NbW3S4Se4 (Imm2) by HSEsol => computed bandgap energy 0.00 eV
Ba2GaNbO6 (P4/mmm, No. 123), -2.4% uniaxial strain along [100] by r²SCAN (remark: doubtful) => orientationally averaged effective hole mass (harmonic average) 1.488 m0
ε-dititanium nitride (P42/mnm, No. 136) by WC => near-Fermi-level density of states (DOS, window half-width ≈ 0.2 eV) 0.488 states/eV per atom
Pb2Cr3As2O2 (I-4m2), -3% biaxial strain in the (001) plane by TM => net magnetization 0.38 μB per atom
Si5P, two-dimensional crystal, on the lattice of As5P by PBEsol => computed bandgap energy 0.00 eV
YNi2Ge2 (I4/mmm) by vdW-DF-cx => computed bandgap energy 0.00 eV
Mo2VReS8 (Imm2), +2.4% biaxial strain in the (010) plane by r2SCAN+D3(BJ) => a-axis lattice constant 3.216 Å, lattice parameter b 24.34 Å, unit cell dimension c 5.581 Å, volumetric mass density 5.212 g/cm3, nearest-neighbor distance averaged over all atoms 2.390 Å, shortest bond length from Re to its first coordination sphere 2.386 Å
Rb2NbCl6 (Fm-3m, No. 225) by r²SCAN => bulk modulus B_0 16 GPa
Ti3Ru4 (I4/mmm) by PBEsol => computed bandgap energy 0.00 eV
Ba2WInO6 (Fm-3m) by PET-MAD-S 1.6 (machine-learned potential) => bulk modulus B_0 146 GPa
Hg2Cd4S3Se3 (P3m1, No. 156) by PBEsol => volume 26.6 Å^3/atom
AgCu3 (C2/m), +2.4% biaxial strain in the (001) plane, other dimensions held by r²SCAN => nearest-neighbor distance averaged over all atoms 2.600 Å, shortest bond length from Ag to its first coordination sphere 2.665 Å, maximum distance from Ag to its first-shell neighbors 2.737 Å